DFT results

crystal, space group, case, theory, electron work function [eV], measured
tetragonal YC2, I4/mmm, (110) surface, r2SCAN+rVV10, 2.45, -
Co₂WAl, "Fm3̄m, no. 225", (110) face, r2SCAN meta-GGA, 4.95, -
ZrSiSe, "P4/nmm, no. 129", (001) face, r2SCAN meta-GGA, 4.85, -
MnFeGa₂, "P4/mmm, no. 123", (111) face, r2SCAN meta-GGA, 4.61, -
YPt5Al, P4/mmm, (113) surface, r2SCAN meta-GGA, 4.86, -
LiBa2Y2Os6Si6, I4/mmm, (001) surface, r2SCAN meta-GGA, 2.70, -
La₄Os, "I4₁/amd, no. 141", (112) face, DFT-LDA, 2.78, -
Y2RuIr, Fm-3m, (211) surface, r2SCAN meta-GGA, 3.22, -
LaGaSb₂, "C222₁, no. 20", (041) face, r2SCAN+rVV10, 3.76, -
Ti3Au4C2, P63/mmc, (0001) surface, r2SCAN meta-GGA, 5.01, -
Zr₄GaSb, "P6̄m2, no. 187", (112̄0) face, r2SCAN meta-GGA, 3.89, -
PtGeTe, "P2₁3, no. 198", (100) face, r2SCAN meta-GGA, 4.81, -
Mo5Ga, P-3m1, (01-12) surface, r2SCAN meta-GGA, 4.69, -
VRu₃Ir₂, "Cmcm, no. 63", (001) face, r2SCAN meta-GGA, 5.08, -
Mg2ZrRh2, I4/mmm, (001) surface, r2SCAN meta-GGA, 2.93, -
HfW₇N₁₂, "P3̄1m, no. 162", (112̄2) face, r2SCAN meta-GGA, 4.71, -
Ba₂Sc₃Sn₂O₂, "I4/mmm, no. 139", (116) face, r2SCAN meta-GGA, 3.09, -
CaPtIn₂, "Cmcm, no. 63", (112) face, r2SCAN meta-GGA, 3.87, -
Sc₂WOs₃, "P3̄m1, no. 164", (0001) face, r2SCAN meta-GGA, 3.34, -
LaPd5, P6/mmm, (21-31) surface, r2SCAN meta-GGA, 4.27, -
BeZrTe, "P3̄m1, no. 164", (0001) face, r2SCAN+rVV10, 5.20, -
YMn₂B₂C, "I4/mmm, no. 139", (101) face, r2SCAN meta-GGA, 2.50, -
Li₂MgNi, "F4̄3m, no. 216", "(100) face, no spin", r2SCAN meta-GGA, 3.21, -
K5Bi6Te12, R-3m, (0001) surface, r2SCAN+rVV10, 5.91, -
HfSn₂, "P6₂22, no. 180", (0001) face, r2SCAN meta-GGA, 4.01, -
TaZnGa₂, "Cmmm, no. 65", (111) face, r2SCAN meta-GGA, 4.52, -
LaCo₂B₂, "I4/mmm, no. 139", "(103) face, no spin", r2SCAN+rVV10, 3.62, -
Mn₂Ni₃Ga, "P6₃/mmc, no. 194", (101̄1) face, r2SCAN meta-GGA, 4.09, -
CoNiB₂, "P2₁/m, no. 11", "(102) face, no spin", r2SCAN meta-GGA, 5.14, -
Ta₆NiOs, "Pm3̄, no. 200", "(312) face, no spin", r2SCAN meta-GGA, 3.87, -
Ti₂Ir, "I4/mmm, no. 139", (103) face, r2SCAN meta-GGA, 4.51, -
rock salt HfC, "Fm3̄m, no. 225", (100) face, r2SCAN meta-GGA, 4.16, "work function = 3.26 eV (single crystal, (100) face, emitter tip, from Fowler-Nordheim slope and energy distribution, field emission)"